Sr2ZnMoO6 in Fm-3m (+2.25% biaxial strain in the (110) plane, other dimensions held) was studied in MACE-MPA-0 (machine-learned potential), where its strain energy Es equals 11.84 meV/atom and its average in-plane stress (σxx + σyy)/2 (tensile > 0) equals 6.105 GPa.

magnesium aluminate (MgAl2O4) in Imma, orthorhombic (+2.4% biaxial strain in the (010) plane) was studied in DFT (PBE), where its first-shell O bond distance (max.) equals 2.111 Å and its relative change in the (010) interplanar spacing equals -1.175 %.